Compound; Space group; Case; Theory; Result
AlInZrHf; #99; -; RPA@r2SCAN; formation energy -0.37 eV/atom
NaHg2GaS4; I-42m; -; SOGGA; electron effective mass 0.12 m_e
Pd3AgNb6; #38; -; MS0; calculated band gap 0.00 eV
GaPt2PdSc4; #166; uniaxial strain ε = +0.75% along [0001]; HISS; density of states within about 0.2 eV of the Fermi level 0.455 states/eV per atom
CoMoGe; #62; -; MACE-MPA-0 (machine-learned potential); volume 13.3 Å³/atom
Cd2Zn4S5Te; P3; -; DFT (r2SCAN); "lattice constant a 6.945 Å; lattice constant c 6.534 Å; density 4.711 g/cm³; mean distance to the nearest neighbour 2.398 Å; shortest distance from Cd to its first shell of neighbours 2.536 Å; longest distance from Cd to its first shell of neighbours 2.800 Å"
Ag2Ga2SeTe3; Fmm2; -; DFT (PBEsol); formation energy -0.09 eV/atom
Ba3Nb2TiO9; P-3m1; at 20 GPa; hybrid DFT (HSE06); calculated band gap 0.00 eV
ZnCu2GeTe4; #121; -; N12; formation energy -0.16 eV/atom
SnNa2I4; #65; -; PET-OMat-S (machine-learned potential); "shear modulus (Hill average) 6.34 GPa; Young's modulus (Hill average) 15.95 GPa; Poisson's ratio (Hill average) 0.257; longitudinal speed of sound in a polycrystal 2.208 km/s; transverse speed of sound in a polycrystal 1.263 km/s; elastic Debye temperature 122.1 K"
Pt3Ta; #221; ε_biax = -2% in the (110) plane; hybrid DFT (HSE06); "density of states within about 0.2 eV of the Fermi level 0.737 states/eV per atom; mean Fermi velocity 3.699 10⁵ m/s"
SnSrSe2; #123; -; vdW-DF; electron effective mass 0.13 m_e